When tetragonal Bi5HgSr8 [#82] is calculated with r2SCAN+rVV10, the magnetization M is 0.1 μ_B/atom. We ran the study of doping limits (r2SCAN, against HSE06's band edges) on monoclinic MgAg2GeS4 [#7] and found that its p-type doping limit above the VBM is 0.55 eV and its n-type dopability limit below the conduction-band minimum (CBM) is 0.94 eV. When triclinic NiP4O11 (nickel ultraphosphate) [#2] is calculated with r2SCAN+U, the B_0 is 40 GPa. When monoclinic NaSnO5As [#15] is calculated with HSE06, the mean atomic volume is 13 Å³ per atom. We ran r2SCAN+rVV10 on NiTe [P4/nmm] and found that its magnetization M is 0.0 μ_B/atom. When orthorhombic La3TlO6 [#36] is calculated with HSE06, the E_f is -2.8 eV atom⁻¹. When tetragonal ThAsS [#129] is calculated with r2SCAN+rVV10, the E_f is -1.8 eV atom⁻¹. When LiLuCl4 [P2/c] is calculated with r2SCAN, the calculated band gap is 5.4 eV. When NdTaO4 [P2/c] is calculated with HSE06 (remark: 4f levels left out), the calculated band gap is 5.6 eV. We ran r2SCAN, with faces that a learned potential relaxed and DFT didn't on orthorhombic Ni5La9O19 [#74] and found that its E_form of a 5 nm particle from MLFF-relaxed slabs not re-relaxed in DFT is -2.752 eV atom⁻¹. We ran r2SCAN on Sn8IrW7O32 [P1] and found that its rigidity modulus is 47 GPa and its Young's modulus of elasticity is 117 GPa. When interstitial Cl in beta-InSe [P63/mmc] is calculated with the study of a defect (r2SCAN+rVV10, against HSE06's band edges), the ΔE_f of the defect at midgap under optimal growth conditions for its formation is 0.51 eV and the interstitial formation energy at mid-gap (elemental reference) is -1.32 eV.